formula, case, functional, remark, result
a-HfO₂ with an OH site density of 6.7 sites/nm², "(cyclopentadienyl)tris(dimethylamido)hafnium adsorbed on a full inhibitor layer of trimethoxy(phenyl)silane (bound by SiPh(OMe)3 + H* → SiC8H11O2* + CH4O; 2.5 per nm²), less one molecule per cell,, in-plane cell area 1.19 nm², pressure of the gas 10 Pa", transition-state theory on optB88-vdW//r2SCAN+rVV10, not checked against measurements; one patch of a glass that a learned potential made; the reference layer relaxed to a lower form; with estimated vibrations, "base-10 logarithm of the equilibrium fractional coverage of the intact adsorbate at 250 °C, without reactions -2.8"
a-SiO₂ with an OH site density of 4.1 sites/nm², "bis(N,N'-diisopropylacetamidinato)cobalt adsorbed on a full inhibitor layer of (dimethylamino)trimethylsilane (bound by SiMe3(NMe2) + H* → SiC3H9* + C2H7N; 2.8 per nm²), in-plane cell area 1.45 nm², pressure of the gas 10 Pa", transition-state theory on r2SCAN+rVV10, not checked against measurements; one patch of a glass that a learned potential made; the slab has a lower form; with estimated vibrations, "base-10 logarithm of the equilibrium fractional coverage of the intact adsorbate at 250 °C, without reactions -9.2"
"O-precovered Ru(0001) (θ = 0.25 ML, hcp hollows, 2×2 structure)", "MoO2Cl2 adsorbed on a full inhibitor layer of butanethiol (bound by BuSH → C4H9S* + ½ H2; 5.7 per nm²), less one molecule per cell,, in-plane cell area 1.76 nm², pressure of the gas 10 Pa", transition-state theory on r2SCAN+rVV10, not checked against measurements; it binds more strongly between the inhibitors; rates may be too high at low temperature; the reference layer relaxed to a lower form; with estimated vibrations, "base-10 logarithm of the equilibrium fractional coverage of the intact adsorbate at 400 °C, without reactions -8.5"
"TiN (100), bare", "hydridodimethylaluminium adsorbed on a full inhibitor layer of butanethiol (bound by BuSH → C4H9S* + ½ H2; 5.6 per nm²), less one molecule per cell,, in-plane cell area 1.78 nm², pressure of the gas 10 Pa", transition-state theory on r2SCAN+rVV10, not checked against measurements; the reference layer relaxed to a lower form; with estimated vibrations, "base-10 logarithm of the equilibrium fractional coverage of the intact adsorbate at 250 °C, without reactions -4.0"
clean Cu(111), "(cyclopentadienyl)trimethoxohafnium adsorbed on a full inhibitor layer of acetylacetone (enol) (bound by Hacac → C5H7O2* + ½ H2; 2.7 per nm²), in-plane cell area 1.48 nm², pressure of the gas 10 Pa", transition-state theory on optB88-vdW//r2SCAN+rVV10, "not checked against measurements; the inhibitors move aside, over an unknown barrier; with estimated vibrations", "base-10 logarithm of the equilibrium fractional coverage of the intact adsorbate at 250 °C, without reactions -7.4"
clean W(110), "(cyclopentadienyl)tris(dimethylamido)zirconium adsorbed on a full inhibitor layer of butanethiol (bound by BuSH → C4H9S* + ½ H2; 6.1 per nm²), less one molecule per cell,, in-plane cell area 1.48 nm², pressure of the gas 10 Pa", transition-state theory on rev-vdW-DF2//r2SCAN+rVV10, not checked against measurements; the reference layer relaxed to a lower form; with estimated vibrations, "base-10 logarithm of the equilibrium fractional coverage of the intact adsorbate at 250 °C, without reactions -10.7"